LDA predicts that Zr2CP [P4/mmm] (remark: doubtful: it includes the strain energy of another functional's geometry) has a mixing energy relative to ZrC and ZrP in the Fm-3m structure of 257.7 meV atom⁻¹.